Task: estimate the PBEsol on HSE06 geometries result for a boron–oxygen defect pair (B_{C}–O_{C}) in 4H-SiC (4H polytype, charge 0, spin 1/2, on the hexagonal site of C and the quasi-cubic site of C, about Cs symmetry, nucleus: C with 4 Si at 1.87 to 1.89 Å, 4.62 Å from the atom with the most spin).
Answer: isotropic ¹³C hyperfine coupling a 15.2 MHz, axial ¹³C hyperfine coupling b (A∥ = a + 2b) 1.77 MHz and net spin on the atom (in its Voronoi cell) 0.018 electrons